Calculated properties

HB3O5 in P21
functional: PBE
calculated smallest direct gap: 7.65 eV

K1 O8 P2 Sb1 in R-3
functional: r²SCAN
calculated smallest direct gap: 4.23 eV